First-principles data

DLPNO-CCSD(T)/CBS//B3LYP-D4 plus ωB97M-V/SMD solvation with no outer waters gives the aqueous equilibrium [Zn(H2O)6]²⁺ + C2H4N4 ⇌ [Zn(C2H4N4)(H2O)5]²⁺ + H2O (ligand, in any protonation state: 3-amino-1,2,4-triazole) (remark: the same calculation in ωB97M-V/SMD missed its lab check; the method's mean absolute error on like measurements is 9.5 log units) a log10 of the stability constant at 25 °C of 1.7. PBE0-D3(BJ)/SMD//B3LYP-D4 with 12 explicit outer waters predicts that the binding of F⁻ to [RuF₅(H₂O)]⁻ in water to give [RuF₆]²⁻ and H₂O (remark: the same calculation in ωB97M-V/SMD missed its lab check; the method's mean absolute error on like measurements is 2.2 log units) has a log10 of the stability constant at 25 °C of -2.8. LC-ωPBE-D3(BJ)/SMD//B3LYP-D4 with no outer waters predicts that the aqueous-phase complex formation equilibrium [In(H₂O)₆]³⁺ + C₇H₅N₂⁻ ⇄ [In(C₇H₆N₂)(OH)(H₂O)₄]²⁺ + H₂O (ligand, in any protonation state: benzimidazole) (remark: the same calculation in ωB97M-V/SMD missed its lab check; the method's mean absolute error on like measurements is 8.8 log units) has a log10 of the stability constant at 25 °C of 23.1. LC-ωPBE-D3(BJ)/SMD//B3LYP-D4 with no outer waters predicts that the aqueous equilibrium [Al(C2O4)2(H2O)2]⁻ + C2O4²⁻ ⇌ [Al(C2O4)3]³⁻ + 2 H2O (ligand, in any protonation state: oxalate) (remark: the same calculation in ωB97M-V/SMD missed its lab check; the method's mean absolute error on like measurements is 8.8 log units) has a log10 of the stability constant at 25 °C of 15.7.